Computed values

compound  space group  method  bulk modulus [GPa]
intermetallic Ta$_4$Nb$_4$Pd  No. 139  r²SCAN  196
intermetallic Hf$_3$Co$_8$Ga  No. 160  r²SCAN  178
intermetallic TiGa$_3$  No. 139  r²SCAN  112
intermetallic MgZrAgZn  No. 216  r²SCAN  96
yttrium iron silicide (YFeSi$_3$)  No. 107  r²SCAN  128
AgBi$_2$ClS$_3$  No. 11  r²SCAN  51
intermetallic Ti$_3$Pd$_2$Al$_2$  No. 166  r²SCAN  131
intermetallic RuZn$_{15}$  No. 187  r²SCAN  108
intermetallic Co$_3$Ga$_2$Al  No. 123  r²SCAN  186
NiO$_6$SeZn$_2$  No. 15  r2SCAN+U  165
manganese niobium sulfide (MnNb$_2$S$_6$)  No. 12  r2SCAN+rVV10  45
intermetallic FeCoSn$_4$  No. 97  r²SCAN  82